Computed values

A C atom (bonded to 3 H and Al, and to Al of the surface) of intact adsorbed AlMe2Cl on AlN(0001) with 0.75 F per top-layer Al atom (coverage 1.00 per nm²) was studied in r2SCAN ΔSCF on r2SCAN+rVV10 geometries (remark: its lab check passed, but had no case like this; the slab has an unscreened polarization field; the slab's own field lowers the top's lines by roughly 0.55 eV against the substrate's; at best metastable, as a reacted form is lower; a bond of the surface opens), where its C 1s core ionization energy (relative to the vacuum level of the surface with no adsorbate, calibrated using one experimental peak) equals 290.25 eV.

Within RPBE ΔSCF on r2SCAN+rVV10 geometries, a C atom (bonded to 3 H and C; one of 4 alike) of intact adsorbed Si(OEt)4 on Mo(110), with half a layer of O in threefold hollows (2×1) (coverage 0.89 per nm²) (remark: its lab check passed, but had no case like this; at best metastable, as a reacted form is lower; the hole is probably overscreened in this small cell) is found to have a C 1s core-level binding energy relative to E_F (calibrated against one experimental peak) of 285.33 eV.

A C atom (in CO; bonded to O, and to Ir of the surface) of the adsorbed product of the step Ni(CO)4 → Ni(CO)3* + CO* on pristine Ir(111) (coverage 0.98 per nm²) was studied in r2SCAN ΔSCF on r2SCAN+rVV10 geometries (remark: its lab check passed, but had no case like this; the product may have lower forms), where its C 1s core-level binding energy relative to E_F (calibrated against one experimental peak) equals 286.11 eV.

Within r2SCAN ΔSCF on r2SCAN+rVV10 geometries, a C atom (bonded to 2 H, C and S) of intact adsorbed EtSH on bare anatase TiO2(101) (coverage 0.86 per nm²) (remark: its lab check passed, but had no case like this) is found to have a C 1s core ionization energy (relative to the vacuum level of the surface with no adsorbate, calibrated using one experimental peak) of 291.04 eV.

Within HSE06 ΔSCF on r2SCAN+rVV10 geometries, a C atom (bonded to 3 H and N; 1.7 Å above the adsorbate-free surface's top heavy atom) of intact adsorbed HfCp(NMe2)3 on F-terminated m-HfO2(-111) (18.3 F nm⁻²) (coverage 0.76 per nm²) (remark: its lab check passed, but had no case like this; the surface is metastable, as it has a lower form; a bond of the surface opens) is found to have a C 1s core ionization energy (relative to the vacuum level of the surface with no adsorbate, calibrated using one experimental peak) of 291.51 eV.

Within PBEsol ΔSCF on r2SCAN+rVV10 geometries, a C atom (in C4H10AlO; bonded to 3 H and Al) of the adsorbed product of the step O-H* + AlMe2(OiPr) → O-AlMe(OiPr)* + CH4 on chlorinated α-Al2O3(0001) (5.1 terminal Cl/nm², 5.1 bridging OH/nm²) (coverage 0.73 per nm²) (remark: its lab check passed, but had no case like this; the product may have lower forms) is found to have a C 1s core ionization energy (relative to the vacuum level of the surface with no adsorbate, calibrated using one experimental peak) of 289.60 eV.

Within PBEsol ΔSCF on r2SCAN+rVV10 geometries, a C atom (in C14H18Ru; bonded to 3 H and C; one of 2 alike) of reacted Ru(EtCp)2 (rearranged) on pristine Ru(0001) (coverage 0.99 per nm²) (remark: its lab check passed, but had no case like this; other products may be lower; the hole is probably overscreened in this small cell; a charge-transfer final state, so the main line may lie higher) is found to have a C 1s core-level binding energy relative to E_F (calibrated against one experimental peak) of 285.36 eV.

A C atom (in C8H21N2Si; bonded to 3 H and C; one of 5 alike) of reacted SiH2(NHtBu)2 (split into C8H21N2Si (on Cu and O) and OH (with O from the slab, with no bond to the surface)) on clean (111)-oriented Cu2O surface (coverage 0.81 per nm²) was studied in r2SCAN ΔSCF on r2SCAN+rVV10 geometries (remark: its lab check passed, but had no case like this; another termination may be more stable; the surface is metastable, as it has a lower form; includes a rearrangement of the slab; other products may be lower), where its C 1s core ionization energy (relative to the vacuum level of the surface with no adsorbate, calibrated using one experimental peak) equals 289.76 eV.

A C atom (in a molecule with no bond to the surface; bonded to 3 H and N; one of 6 alike) of intact adsorbed ZrCp(NMe2)3 on α-cristobalite SiO2(101) with 2.4 OSiMe3 and 2.4 OH per nm² (coverage 0.61 per nm²) was studied in r2SCAN ΔSCF on r2SCAN+rVV10 geometries (remark: its lab check passed, but had no case like this; one of several forms of this termination), where its C 1s core ionization energy (relative to the vacuum level of the surface with no adsorbate, calibrated using one experimental peak) equals 289.97 eV.

A C atom (in C6H18HfN3; bonded to 3 H and N; one of 6 alike) of the adsorbed product of the step Hf(NMe2)4 → Hf(NMe2)3* + NMe2* on clean (110)-oriented InAs surface (coverage 0.64 per nm²) was studied in r2SCAN ΔSCF on r2SCAN+rVV10 geometries (remark: its lab check passed, but had no case like this; the product may have lower forms), where its C 1s core ionization energy (relative to the vacuum level of the surface with no adsorbate, calibrated using one experimental peak) equals 290.38 eV.

Within HSE06 ΔSCF on r2SCAN+rVV10 geometries, a C atom (in C11H24N3Zr; bonded to 3 H and N; one of 6 alike) of reacted ZrCp(NMe2)3 (turned into C11H24N3Zr (with H from the slab, on O)) on β-Si3N4(0001) surface with 6.0 OH and 6.0 NH groups per nm² (coverage 0.67 per nm²) (remark: its lab check passed, but had no case like this; the surface is metastable, as it has a lower form; other products may be lower) is found to have a C 1s core ionization energy (relative to the vacuum level of the surface with no adsorbate, calibrated using one experimental peak) of 290.64 eV.

Within PBEsol ΔSCF on r2SCAN+rVV10 geometries, a C atom (in C8H24N4Zr; bonded to 3 H and N; one of 8 alike) of reacted Zr(NMe2)4 (split into C4H12F2N2Zr (with F2 from the slab, with no bond to the surface) and 2 × C2H6N (on Si)) on F–Si(100)(2×1) with one Si–F bond per dimer atom (coverage 0.85 per nm²) (remark: its lab check passed, but had no case like this; other products may be lower) is found to have a C 1s core ionization energy (relative to the vacuum level of the surface with no adsorbate, calibrated using one experimental peak) of 290.94 eV.

A C atom (in C2H2; bonded to H and C, and to Si of the surface) of reacted C2H2 (inserted into a surface Ge-Si bond) on hydrogen-passivated Si0.5Ge0.5(100)-2×1 surface (one H on each dimer atom) (coverage 0.82 per nm²) was studied in PBEsol ΔSCF on r2SCAN+rVV10 geometries (remark: one random arrangement of the alloy; other products may be lower; less sure, as electrons probably drifted into a level that the hole pulls down), where its C 1s core ionization energy (relative to the vacuum level of the surface with no adsorbate, calibrated using one experimental peak) equals 288.46 eV.

Within PBEsol ΔSCF on r2SCAN+rVV10 geometries, a C atom (bonded to 3 H and C) of intact adsorbed HNEtMe on pristine Rh(111) (coverage 1.01 per nm²) (remark: its lab check passed, but had no case like this) is found to have a C 1s core-level binding energy relative to E_F (calibrated against one experimental peak) of 284.50 eV.

A C atom (bonded to 3 H and C; C-C 1.49 Å) of intact adsorbed acetylacetone (enol) on bare Pt(111) (coverage 0.94 per nm²) was studied in r2SCAN ΔSCF on r2SCAN+rVV10 geometries (remark: its lab check passed, but had no case like this), where its C 1s core-level binding energy relative to E_F (calibrated against one experimental peak) equals 284.52 eV.

Within r2SCAN ΔSCF on r2SCAN+rVV10 geometries, a C atom (bonded to 3 H and N; one of 8 alike) of intact adsorbed Ti(NMe2)4 on bare Al(111) (coverage 0.91 per nm²) (remark: its lab check passed, but had no case like this; partly dissociated, with a bond stretched by over 18%) is found to have a C 1s core-level binding energy relative to E_F (calibrated against one experimental peak) of 285.80 eV.

A C atom (bonded to 3 H and Ga; one of 3 alike) of intact adsorbed GaMe3 on bare (100)-oriented germanium surface with asymmetric dimers in a primitive (2×2) pattern (coverage 0.78 per nm²) was studied in HSE06 ΔSCF on r2SCAN+rVV10 geometries (remark: its lab check passed, but had no case like this; at best metastable, as a reacted form is lower), where its C 1s core ionization energy (relative to the vacuum level of the surface with no adsorbate, calibrated using one experimental peak) equals 287.37 eV.

A C atom (bonded to 2 H, C and Ga, and to Zr of the surface) of intact adsorbed GaEt3 on ZrO2(-111) (monoclinic, clean surface) (coverage 0.75 per nm²) was studied in r2SCAN ΔSCF on r2SCAN+rVV10 geometries (remark: its lab check passed, but had no case like this), where its C 1s core ionization energy (relative to the vacuum level of the surface with no adsorbate, calibrated using one experimental peak) equals 288.58 eV.

A C atom (bonded to H and 2 C; one of 3 alike) of intact adsorbed pyridine on hydroxylated wz-ZnO(0001) (5.6 μ-OH nm⁻²) (coverage 0.92 per nm²) was studied in r2SCAN ΔSCF on r2SCAN+rVV10 geometries (remark: the slab has an unscreened polarization field; the slab's own field lowers the top's lines by roughly 0.2 eV against the substrate's; a bond of the surface opens; less sure, as electrons probably drifted into a level that the hole pulls down), where its C 1s core ionization energy (relative to the vacuum level of the surface with no adsorbate, calibrated using one experimental peak) equals 289.50 eV.

A C atom (in CH3; bonded to 3 H, and to Au of the surface) of the adsorbed product of the step AlMe3 → AlMe2* + Me* on bare Au(111) (coverage 0.86 per nm²) was studied in RPBE ΔSCF on r2SCAN+rVV10 geometries (remark: its lab check passed, but had no case like this; the real surface's full reconstruction is left out; the product may have lower forms), where its C 1s core-level binding energy relative to E_F (calibrated against one experimental peak) equals 282.86 eV.

A surface C atom (bonded to 3 C, and to Cl of the adsorbate; 0.1 Å above the adsorbate-free surface's top heavy atom) beside intact adsorbed MoO2Cl2 on clean diamond C(100)(2×1), symmetric-dimer reconstruction (coverage 0.99 per nm²) was studied in PBEsol ΔSCF on r2SCAN+rVV10 geometries (remark: its lab check passed, but had no case like this; partly dissociated, with a bond stretched by over 18%), where its C 1s core ionization energy (relative to the vacuum level of the surface with no adsorbate, calibrated using one experimental peak) equals 291.90 eV and its C 1s core-level shift with respect to the substrate line equals 0.84 eV.

Within r2SCAN ΔSCF on r2SCAN+rVV10 geometries, a C atom (in CH2O; bonded to H and O, and to 3 Ta of the surface) of reacted HCOOH (split into CH2O (on Ta) and O (on Ta)) on bare θ-TaN(0001), ending in Ta (coverage 1.12 per nm²) (remark: its lab check passed, but had no case like this; the surface is metastable, as it has a lower form; other products may be lower) is found to have a C 1s core-level binding energy relative to E_F (calibrated against one experimental peak) of 284.39 eV.

A C atom (in C5HF6O2; bonded to O and 2 C; one of 2 alike) of reacted hexafluoroacetylacetone (enol) (split into C5HF6O2 (on Mg) and H (on O)) on clean (100)-oriented MgO surface (coverage 0.71 per nm²) was studied in HSE06 ΔSCF on r2SCAN+rVV10 geometries (remark: its lab check passed, but had no case like this; other products may be lower; less sure, as electrons probably drifted into a level that the hole pulls down), where its C 1s core ionization energy (relative to the vacuum level of the surface with no adsorbate, calibrated using one experimental peak) equals 292.50 eV.

A C atom (in C8H19N2OW; bonded to N and 3 C; one of 2 alike) of the adsorbed product of the step O-W(NtBu)2(NMe2)* + H2O → O-W(NtBu)2(OH)* + HNMe2 (earlier: W(NtBu)2(NMe2)2 binds at O-H and loses NMe2 as HNMe2) on a-InGaZnO4 functionalized with OH at 6.9 groups/nm² (coverage 0.86 per nm²) was studied in PBEsol ΔSCF on r2SCAN+rVV10 geometries (remark: its lab check passed, but had no case like this; one small patch, and a learned potential made the glass; the surface is metastable, as it has a lower form; the product may have lower forms), where its C 1s core ionization energy (relative to the vacuum level of the surface with no adsorbate, calibrated using one experimental peak) equals 290.78 eV.

A C atom (in C6H18N3Sn; bonded to 3 H and N; one of 6 alike) of the adsorbed product of the step O-H* + Sn(NMe2)4 → O-Sn(NMe2)3* + HNMe2 on hydroxylated (111) surface of bixbyite-type In2O3 with a bridging OH coverage of 3.4 nm⁻² (coverage 0.56 per nm²) was studied in r2SCAN ΔSCF on r2SCAN+rVV10 geometries (remark: its lab check passed, but had no case like this; the product may have lower forms), where its C 1s core ionization energy (relative to the vacuum level of the surface with no adsorbate, calibrated using one experimental peak) equals 290.04 eV.

A C atom (in C2H3O2; bonded to 2 O and C) of reacted acetic acid (split into C2H3O2 (on Y) and H (on O)) on bixbyite-phase Y2O3 (111) surface after fluorination (3.1 × 10¹⁴ bridging F atoms/cm²) (coverage 0.52 per nm²) was studied in r2SCAN ΔSCF on r2SCAN+rVV10 geometries (remark: its lab check passed, but had no case like this; other products may be lower; less sure, as electrons probably drifted into a level that the hole pulls down), where its C 1s core ionization energy (relative to the vacuum level of the surface with no adsorbate, calibrated using one experimental peak) equals 293.50 eV.

A C atom (in CH3; bonded to 3 H, and to 3 W of the surface; one of 2 alike) of the adsorbed product of the step AlMe2* → AlMe* + Me* (earlier: AlMe3 monomer dissociates at its bond to Me) on bare W(110) (coverage 0.88 per nm²) was studied in r2SCAN ΔSCF on r2SCAN+rVV10 geometries (remark: its lab check passed, but had no case like this; the product may have lower forms), where its C 1s core-level binding energy relative to E_F (calibrated against one experimental peak) equals 284.44 eV.

Within r2SCAN ΔSCF on r2SCAN+rVV10 geometries, a C atom (bonded to H and 2 C) of intact adsorbed PhSH on bare Co(0001) (coverage 1.19 per nm²) (remark: its lab check passed, but had no case like this; at best metastable, as a reacted form is lower) is found to have a C 1s core-level binding energy relative to E_F (calibrated against one experimental peak) of 284.69 eV.

Within r2SCAN ΔSCF on r2SCAN+rVV10 geometries, a C atom (in C2H5Al; bonded to 2 H, C and Al) of reacted AlEt3 (split into C2H5Al (on Pd) and 2 × C2H5 (on Pd)) on pristine Pd(111) (coverage 0.95 per nm²) (remark: its lab check passed, but had no case like this; other products may be lower) is found to have a C 1s core-level binding energy relative to E_F (calibrated against one experimental peak) of 283.44 eV.

Within r2SCAN ΔSCF on r2SCAN+rVV10 geometries, a C atom (in C5H7O2; bonded to H and 2 C) of reacted acetylacetone (enol) (split into C5H7O2 (on Sn) and H (on O)) on pristine rutile SnO2(110) (coverage 0.78 per nm²) (remark: its lab check passed, but had no case like this; other products may be lower) is found to have a C 1s core ionization energy (relative to the vacuum level of the surface with no adsorbate, calibrated using one experimental peak) of 290.18 eV.

Within RPBE ΔSCF on r2SCAN+rVV10 geometries, a C atom (bonded to O and Mo, and to 2 Cu of the surface; one of 2 alike) of intact adsorbed Mo(CO)6 on pristine Cu(100) (coverage 0.99 per nm²) (remark: its lab check passed, but had no case like this; at best metastable, as a reacted form is lower) is found to have a C 1s core-level binding energy relative to E_F (calibrated against one experimental peak) of 285.31 eV.